Simulation summary

cubic BiPtSb [P2<sub>1</sub>3], neutral Sb-on-Bi antisite defect (Sb<sub>Bi</sub>), 24-atom cell
functional: DFT (PBEsol)
density of electronic states g(E) within roughly 0.4 eV on either side of the Fermi level: 0.272 states/eV per atom

tetragonal AuLaBa<sub>2</sub> [P4mm], Cd on the Au site (Cd<sub>Au</sub>), 1 in 8
functional: DFT (r2SCAN)
density of electronic states g(E) within roughly 0.4 eV on either side of the Fermi level: 1.209 states/eV per atom

6H-FeBaO<sub>3</sub> [P6<sub>3</sub>/mmc]
functional: r²SCAN+rVV10
density of electronic states g(E) within roughly 0.4 eV on either side of the Fermi level: 0.228 states/eV per atom
degree of spin polarisation around E<sub>F</sub>: -92.14 %
maximum spin magnetic moment on a single atom: 3.751 μB

orthorhombic TcSrO<sub>3</sub> [Imma], neutral missing Sr atom (v<sub>Sr</sub>), 30-atom cell
functional: OFR2
density of electronic states g(E) within roughly 0.4 eV on either side of the Fermi level: 0.617 states/eV per atom

tetragonal Nb<sub>2</sub>Ta<sub>3</sub>Hf<sub>2</sub>C<sub>7</sub> [I4mm], N on the C site (N<sub>C</sub>) (site 6 of 7), 14.3% N
functional: BLYP
density of electronic states g(E) within roughly 0.4 eV on either side of the Fermi level: 0.309 states/eV per atom

cubic Rh<sub>7</sub>W [Fm-3m], neutral interstitial B atom (B<sub>i</sub>), 32-atom cell
functional: hybrid DFT (HSE06)
density of electronic states g(E) within roughly 0.4 eV on either side of the Fermi level: 0.670 states/eV per atom

tetragonal FeYb<sub>2</sub>S<sub>4</sub> [I4<sub>1</sub>/amd], Cu on the Fe site (Cu<sub>Fe</sub>), 1 in 4
functional: PBEsol+SOC
remark: doubtful; 4f moments left out
density of electronic states g(E) within roughly 0.4 eV on either side of the Fermi level: 0.393 states/eV per atom
net μ<sub>spin</sub> per cell: 12.98 μB
maximum spin magnetic moment on a single atom: 3.294 μB
maximum absolute local orbital moment: 0.089 μB

tetragonal AlRu<sub>4</sub>TaTi<sub>2</sub> [P4/mmm]
functional: SG4
density of electronic states g(E) within roughly 0.4 eV on either side of the Fermi level: 0.206 states/eV per atom

tetragonal Al<sub>3</sub>Au<sub>4</sub>Sr<sub>2</sub>Ge [P-4m2], neutral Al-on-Ge antisite defect (Al<sub>Ge</sub>), 40-atom cell
functional: DFT (r2SCAN)
density of electronic states g(E) within roughly 0.4 eV on either side of the Fermi level: 0.392 states/eV per atom

orthorhombic Al<sub>4</sub>MoTi [Imma]
functional: DFT (r2SCAN)
density of electronic states g(E) within roughly 0.4 eV on either side of the Fermi level: 0.437 states/eV per atom
degree of spin polarisation around E<sub>F</sub>: 6.30 %
maximum spin magnetic moment on a single atom: 0.464 μB

orthorhombic Ga<sub>2</sub>CuAu<sub>4</sub> [Pbam], neutral missing Au atom (v<sub>Au</sub>) (13-fold site), 28-atom cell
functional: hybrid DFT (HSE06)
density of electronic states g(E) within roughly 0.4 eV on either side of the Fermi level: 0.267 states/eV per atom

tetragonal AlPd<sub>3</sub> [I4/mcm]
functional: DFT (PBEsol)
density of electronic states g(E) within roughly 0.4 eV on either side of the Fermi level: 0.584 states/eV per atom

hexagonal Cu<sub>3</sub>Ni<sub>2</sub>Mg [P6/mmm], Zn on the Mg site (Zn<sub>Mg</sub>), 1 in 6
functional: DFT (r2SCAN)
density of electronic states g(E) within roughly 0.4 eV on either side of the Fermi level: 0.645 states/eV per atom

cubic Mo<sub>3</sub>Nb [Fm-3m]
functional: DFT (PBEsol)
density of electronic states g(E) within roughly 0.4 eV on either side of the Fermi level: 0.525 states/eV per atom

MoPd4 [R-3m], neutral Pd vacancy (next to 12 Pd), 35-atom cell
functional: DFT (PBEsol)
density of electronic states g(E) within roughly 0.4 eV on either side of the Fermi level: 1.143 states/eV per atom

pyrochlore Ru<sub>2</sub>Lu<sub>2</sub>O<sub>7</sub>
functional: DFT (PBEsol)
density of electronic states g(E) within roughly 0.4 eV on either side of the Fermi level: 0.699 states/eV per atom
degree of spin polarisation around E<sub>F</sub>: -12.68 %
maximum spin magnetic moment on a single atom: 0.245 μB